{"formula": "Eu-Sc-Ru compound Eu₄Sc₇Ru₄", "sg": "Fm3̄m, #225", "xc": "PBE+U", "ΔE_f [eV/atom]": 0.05}
{"formula": "iron indium aluminum boride Fe₄InAlB₄", "sg": "Cmmm, #65", "xc": "PET-OMat-S (machine-learned potential)", "remark": "not the ground state", "ΔE_f [eV/atom]": -0.21}
{"formula": "sodium indium oxide NaInO₂", "sg": "P4mm, #99", "xc": "PBEsol+D3", "remark": "doubtful: it includes the strain energy of another functional's geometry", "ΔE_f [eV/atom]": -1.28}
{"formula": "Ga-Ta compound GaTa", "sg": "Cmmm, #65", "xc": "GGA-PBE", "ΔE_f [eV/atom]": -0.12}
{"formula": "tungsten gallium selenide W₄GaSe₈", "sg": "F4̄3m, #216", "xc": "PET-MAD-S 1.6 (machine-learned potential)", "ΔE_f [eV/atom]": -0.54}
{"formula": "zinc-blende SnGe", "xc": "r²SCAN", "ΔE_f [eV/atom]": 0.03}
{"formula": "S1 Sb1 Sc1 Te2", "case": "nanosheet", "xc": "LDA", "ΔE_f [eV/atom]": -0.83}
{"formula": "hafnium zirconium vanadium selenide Hf₂ZrV₂Se₁₀", "sg": "R3m, #160", "xc": "GGA-PBE", "remark": "doubtful: it includes the strain energy of another functional's geometry", "ΔE_f [eV/atom]": -0.74}